Formula & System & Theory & Remark & Formation energy difference ΔE$_{f}$ (OH adjacent to two trapped electrons − hydride, q = -1) [eV] \\
\hline
interstitial H in amorphous In-Nb oxide (In:Nb = 5:1) & mean over sites & HISS & a learned potential made the glass; not checked against measurements; some of its traps are shallow in r2SCAN, and may ionise in a larger cell & -0.52 \\